First-principles data

[LDA] orthorhombic V3Cu (Cmmm) (remark: without LO-TO splitting): ω_max(Γ) = 285 cm⁻¹
[r2SCAN] cubic LaYIrPd (F-43m): electronic DOS in a window of about ±0.2 eV centered on the Fermi energy = 0.547 states/eV per atom, average v_F = 5.907 10⁵ m/s, unscreened plasma energy averaged over polarisation directions = 5.058 eV, orientation-averaged ρλ product = 12.31 10⁻¹⁶ Ω m²